crystal  system  method  remark  acceptor ionization energy (0/-1) [eV]  (0/-1) CTL below the CBM [eV]
SiS2-type beryllium chloride  Be-site Li  HSE06  further charges may be stable  1.61  6.24